Calculated properties

Task: estimate the ωB97M-V//r²SCAN+rVV10 result for the reaction O-H* + HfCp2Me2 → O-Hf(C5H5)Me2* + CpH (HfCp2Me2 = bis(cyclopentadienyl)dimethylhafnium) at a full inhibitor layer of trimethoxy(propyl)silane (bound by Si(nPr)(OMe)3 + H* → SiC5H13O2* + CH4O; 2.5 per nm²), less one molecule per cell, on amorphous HfO2 with 6.7 OH per nm² (1.19 nm² cell) (remark: not checked against measurements; one patch of a glass that a learned potential made).
Answer: energy of the adsorbed products relative to the separated reactants 0.06 eV and overall energy change of reaction from isolated reactants to isolated products 0.26 eV

Q: What does DFT (LDA) give for zb-AlN:Er with Er on 50% of cation sites (unstressed, disorder represented by a single Al24Er24N48 quasirandom cell) (remark: not checked against measurements)?
A: The lattice constant a is 4.727 Å.

Task: estimate the r²SCAN+rVV10 result for a surface Ru atom (bonded to 9 Ru, and to Sn of the adsorbate; level with the adsorbate-free surface's top heavy atom; one of 2 alike) beside reacted SnCl4 (split into Sn (on Ru) and 4 × Cl (on Ru)) on bare (0001)-oriented ruthenium surface (adsorption density 0.99 nm⁻²) (remark: other products may be lower).
Answer: shortest Ru–Ru bond 2.58 Å, maximum Ru–Ru bond length 2.78 Å and surface–adsorbate Ru–Sn bond length 2.64 Å

Task: estimate the CCSD(T)//ωB97X-D3(BJ) result for the vapor-phase elimination of atomic Cl from MoH2Cl2 to give MoH2Cl (remark: not checked against measurements).
Answer: bond cleavage energy at 0 K 3.97 eV

Q: What does DFT-r2SCAN give for Sc on Hf's site next to interstitial H in HfZrO4 (space group Pc) (polar orthorhombic phase, Hf and Zr in alternate (001) planes, charge 0, C1 symmetry, local vibrational mode: the 3rd highest of 3, a bend or wag of H across its bond to O) (remark: may lie within the host's longitudinal optical band)?
A: The vibrational frequency in the harmonic approximation is 799 cm⁻¹ and the harmonic wavenumber after ¹⁶O → ¹⁸O isotopic substitution of one oxygen atom 0.97 Å from the defect's hydrogen is 796 cm⁻¹.

Task: estimate the transition-state theory on HSE06-D3(BJ)//r²SCAN+rVV10 result for the etch step (*Si)2(*SiCl)SiCl + HCl(g) → (*Si)(*SiCl)SiCl2 + *SiH (HCl breaking the Si-Si back bond; biaxially strained by -2%) on Cl-terminated Si(100)-(2×1) (one Cl per dimer atom) (1.14 nm² surface cell) (remark: r2SCAN+rVV10 missed its lab check on barriers; a higher saddle may lie on the way; a lower path may exist).
Answer: common logarithm of the rate in s⁻¹ per empty site for crossing the barrier from the gas at 1 Torr and 25 °C -26.0, common logarithm of the rate in s⁻¹ per empty site for crossing the barrier from the gas at 1 Torr and 250 °C -13.7, common logarithm of the rate in s⁻¹ per empty site for crossing the barrier from the gas at 1 Torr and 600 °C -7.0, log10 of the rate constant in s⁻¹ for passage from the adsorbed state through the TS at 25 °C -20.0 and log10 of the rate constant in s⁻¹ for passage from the adsorbed state through the TS at 250 °C -6.9

Q: What does optB88-vdW//rev-vdW-DF2 give for the reaction Ir(MeCp)(cod)(g) + 127/8 O2(g) → Ir(s) + 14 CO2(g) + 23/4 H2(g) + 15/4 H2O(g) (cod: 1,5-cyclooctadiene) (remark: this method missed its lab check, putting depositions too far uphill)?
A: The electronic energy change of the reaction, ΔE is -64.30 eV, the ΔG at 200 °C with each gas at 1 bar is -68.80 eV, the ΔG at 300 °C with each gas at 1 bar is -69.61 eV and the ΔG at 400 °C with each gas at 1 bar is -70.43 eV.

Task: estimate the ωB97M-V//ωB97X-D3(BJ) result for bond breaking in a free LiBr molecule to give neutral Li and Br atoms (remark: not checked against measurements).
Answer: bond cleavage energy at 0 K 4.18 eV

Task: estimate the RPBE//rev-vdW-DF2 result for CH4 adsorbed on Si-terminated TiSi(210) (axes b < c < a) (remark: the same calculation in rev-vdW-DF2 missed its lab check).
Answer: adsorption energy E_ads (negative = bound) 0.12 eV

Task: estimate the TASK result for Cu3Au-type PtCu3 (remark: not checked against measurements).
Answer: areal ballistic conductance for transport normal to the (001) plane 0.811 ×10¹⁵ S/m², areal ballistic conductance for transport normal to the (110) plane 0.884 ×10¹⁵ S/m², areal ballistic conductance for transport normal to the (111) plane 0.888 ×10¹⁵ S/m² and ⟨G/A⟩ in the ballistic limit, averaged over all plane normals 0.861 ×10¹⁵ S/m²

Q: What does ωB97X-D3(BJ) give for gaseous SiF3(SH)⁺ (doublet, cation of: trifluoro(sulfanyl)silane)?
A: The center-to-ligand Si-F separation is 1.549 Å, the interatomic distance d(Si-S) is 2.258 Å, the F-Si-F bond angle is 115 ° and the angle subtended at Si by F and S is 103 °.

Q: What does ωB97X-D3(BJ) give for gaseous Zr(OH)4⁺ (doublet, cation of: tetrahydroxozirconium)?
A: The E_ZPE is 1.395 eV.

Task: estimate the transition-state theory on r²SCAN+rVV10 result for the reaction Ru(tmm)(CO)3 → Ru(tmm)(CO)2* + CO (Ru(tmm)(CO)3 = tricarbonyl(trimethylenemethane)ruthenium) at a full inhibitor layer of tris(dimethylamino)(methyl)silane (bound by SiMe(NMe2)3 + H* → SiC5H15N2* + C2H7N; 0.7 per nm²) on methylated amorphous SiO2 (a model of SiOCH), with 2.8 Si-CH3 and 1.4 OH per nm² (1.45 nm² cell, gas at 10 Pa) (remark: not checked against measurements; one patch of a glass that a learned potential made; the slab may have a lower form; with estimated vibrations).
Answer: log₁₀ of the net reaction rate per surface site (s⁻¹) at 150 °C, side reactions ignored -18.2, log₁₀ of the net reaction rate per surface site (s⁻¹) at 250 °C, side reactions ignored -14.8 and log₁₀ of the net reaction rate per surface site (s⁻¹) at 350 °C, side reactions ignored -12.5

Task: estimate the DFT-r2SCAN result for interstitial H in amorphous In-Ga-Sn-Zn oxide (In:Ga:Sn:Zn = 2:1:1:2) (-1 charge state, OH with O bonded to Zn×2 (1.94/2.02 Å) and In (2.64 Å), d(H···O) = 1.92 Å to the next O) (remark: a learned potential made the glass; this method's wavenumbers just missed their lab check).
Answer: calculated harmonic O-H stretch frequency 3512 cm⁻¹, O-H bond length 0.974 Å and Bader charge of H 0.57 e

Q: What does one-shot HSE06 on r²SCAN+rVV10 orbitals and geometries give for an isolated slab with 6 metal-atom layers built from bulk P21/c ZrO2 in the (001) orientation (27 Å² surface cell, 1 × (one O swapped for 2 Cl) on each of the top and bottom faces) (remark: not checked against measurements)?
A: The surface energy per unit area (mean of both faces, relative to the crystal and free HCl and H2O at 0 K) is 0.64 J/m^2, the total energy referenced to the monoclinic (P21/c) bulk crystal and isolated HCl and H2O at T = 0 K is 177.8 meV per cation, the surface reaction energy for HCl on the bare film, per O swapped for 2 Cl with H2O eliminated (negative if downhill) is -1.406 eV and the ionization potential change ΔI compared with the bare slab (bulk valence band top to vacuum level, both faces averaged) is 0.78 eV.

Task: estimate the r²SCAN+rVV10 result for monoclinic (P21/c) Hf0.5Zr0.5O2 with Bi on 12.5% of the cation sites and compensating vacancies on 3.12% of the O sites (stress-free, one quasi-random Hf14Zr14Bi4O62 cell).
Answer: effective coordination number (ECN) of Bi 5.2, average bond length of Bi 2.255 Å, effective coordination number (ECN) of Hf 6.4, average bond length of Hf 2.116 Å, effective coordination number (ECN) of Zr 6.5 and average bond length of Zr 2.135 Å